1. Cu2MgSiSe4 in I-42m: r2SCAN meta-GGA splitting of the top two valence bands 0.00 eV
2. VTiSb in I4/mmm: r2SCAN meta-GGA largest local spin moment inside an integration sphere 1.02 μB, mean spin splitting ⟨ΔE_s⟩ of the filled bands (topmost 1 eV) 0.169 eV, average spin splitting in the lowest 1 eV of unoccupied states 0.17 eV, largest transport spin polarization 7 %
3. CaSc2Ni3 in P4/mmm: r2SCAN meta-GGA closest Sc–Ni contact distance 2.63 angstrom, closest Ca–Ni contact distance 3.05 angstrom
4. CoPr4Br5 in C2/m: HSE06 hybrid DFT (remark: 4f levels left out) calculated smallest direct band-gap energy E_g,dir 0.32 eV